[r2SCAN+rVV10] WF6 adsorbed on bare Co(0001), coverage 1.19 per nm², intact (remark: partly dissociated, with a bond stretched by over 18%): shortest interfacial W-Co bond, adsorbate W to substrate Co = 2.34 angstrom, shortest interfacial F-Co bond, adsorbate F to substrate Co = 2.09 angstrom, largest change in tungsten-fluorine bond length on adsorption = 0.384 angstrom